compound, system, method, remark, VBM depth below vacuum [eV]
GeBiSbTe4, sheet, DFT-HSE06, doubtful, 5.4
Pb3ICl5, free-standing 2D crystal, HSE06@PBE, doubtful, 7.5
BN (boron nitride), free-standing 2D crystal, HSE06@PBE, -, 6.6
W2MoTe2SSe3, free-standing 2D crystal, SCAN, doubtful, 5.1